Simulation summary

At the PET-OMat-S (machine-learned potential) level, PdFe8Pt3 in P2/m shows a formation energy of -0.1 eV/atom. At the PBEsol level, CuAgSbO3 in Pc shows a V/N of 13 Å³/atom. According to HSE06, W2Ta3Ni in Cm has a computed bandgap of 0.0 eV. At the r2SCAN+rVV10 level, WPt3S8 in C2/m shows a density ρ of 7.460 g/cm³, a mean nearest-neighbour distance of 2.391 Å, a unit-cell parameter a of 22.02 Å, a cell parameter along the b axis of 3.486 Å, a length of lattice vector c of 6.174 Å and a conventional unit-cell parameter β of 105.5 degrees. At the TPSS level, MgLa2HfO6 in R-3 shows a V/N of 13 Å³/atom. According to MACE-MPA-0 (machine-learned potential), Cu5Ge in R32 has a min. optical phonon freq. at Γ (imag. as negative) of 94.16 cm^-1. At the HSEsol level, Li9NSe3 in Pm-3m shows a computed lowest direct bandgap of 3.121 eV and a median optical transition energy of 7.170 eV. At the HSE06 level, ordered Hf1.5Zr0.5Ni2GaSb in C2 (+1.2% uniaxial deformation along [001]) shows a maximum distance from Sb to its first-shell neighbors of 2.584 Å and a ⟨ε_⊥⟩ of -0.277 %. At the PBEsol level, NaLa2TlSe3S in Pm shows a computed bandgap of 1.4 eV. At the PBEsol level, Co7Cu in Fm-3m (lattice parameters set to Pd7Cu values) shows a stiffness matrix element C44 of 38.46 GPa, a max. atomic spin moment m_s of 1.858 μ_B, a Voigt-Reuss-Hill Poisson ratio ν_VRH of 0.138, a speed of sound (longitudinal, polycrystalline) of 3.071 km/s, an isotropic aggregate V_S of 1.990 km/s and an elastic-constant Debye temperature T_D of 268.4 K. At the optB88-vdW level, Ti5Ru3 in P4/mmm (under biaxial strain of +2.4% in the (100) plane, other dimensions fixed) shows a density of electronic states g(E) within roughly 0.2 eV on either side of the Fermi level of 0.769 states/eV per atom. At the PBEsol level, a nanosheet of ordered Sb2S0.5Se0.5Te2 (uniaxial strain of +2% parallel to the shortest primitive vector, no Poisson relaxation) shows a m_h* (harmonic average over directions) of 0.318 mₑ, a total energy per atom referenced to zero strain of 2.240 meV per atom and a uniaxial stress (tension positive) of 1.212 N/m. At the rVV10 level, C14H12O8S4 in P-1 (-1% uniaxial deformation along [001]) (remark: doubtful) shows a CBM effective mass of 3.13 mₑ. At the PBEsol level, ordered ZnInAsSe0.5S0.5 in Pm (+1.12% shear deformation between [100] and [010]) shows a total energy per atom referenced to zero strain of 0.143 meV per atom and a σ_shear of 0.169 GPa. According to r2SCAN, ScPt5As in P4/mmm has a stiffness matrix element C33 of 286.4 GPa, a stiffness matrix element C44 of 75.07 GPa, a Voigt-Reuss-Hill Poisson ratio ν_VRH of 0.336, a speed of sound (longitudinal, polycrystalline) of 4.387 km/s, an isotropic aggregate V_S of 2.181 km/s and an elastic-constant Debye temperature T_D of 287.9 K. At the MACE-MPA-0 (machine-learned potential) level, IrPt4Ag3 in P3m1 shows a V/N of 16 Å³/atom. According to r2SCAN+D3(BJ), Zr2PdS6 in P-1 has a m_h* (harmonic average over directions) of 0.735 mₑ. At the B3PW91 level, Ag2ZnSiS4 in Pc (+1% uniaxial strain along [001]) shows a computed bandgap of 3.2 eV. Experiment gives unstrained Ag2ZnSiS4 (monoclinic, Pc) a band gap of 3.28 eV (direct). At the CHGNet 0.3.0 (machine-learned potential) level, CoPtNi3Al5 in I4mm (biaxially strained by +1.5% in the (001) plane) shows a total energy per atom referenced to zero strain of 2.280 meV per atom and a ⟨σ_∥⟩ (tension positive) of 2.039 GPa. At the r2SCAN50 level, tungstia in P4/nmm (+6.75% shear deformation between [100] and [001]) shows a computed lowest direct bandgap of 4.725 eV. Measurements on unstrained WO3 (P21/c) find a smallest direct gap of 3.5 eV (direct optical gap, photoelectrochemical). According to r2SCAN+rVV10, SnS2O8 in C2/m (at 1 GPa) (remark: doubtful) has a m_h* (harmonic average over directions) of 4.727 mₑ. According to PBEsol, In2Ga2PSb3 in P4mm (remark: doubtful: the cells may differ in a second way, such as a distortion that only some of them made, so their differences needn't come from the stated change) has a V/N of 25 Å³/atom. According to r2SCAN, ordered Mg0.8Zn0.2S0.2Se0.8 in P1 has a computed lowest direct bandgap of 3.146 eV. According to PBEsol, V3WTi2C6 in P-3m1 has a density of electronic states g(E) within roughly 0.4 eV on either side of the Fermi level of 0.436 states/eV per atom, a polycrystalline shear modulus in the Voigt-Reuss-Hill approximation of 211.9 GPa, an E_Hill of 519.3 GPa, a stiffness matrix element C11 of 587.8 GPa, a stiffness matrix element C12 of 164.1 GPa and a stiffness matrix element C13 of 194.5 GPa.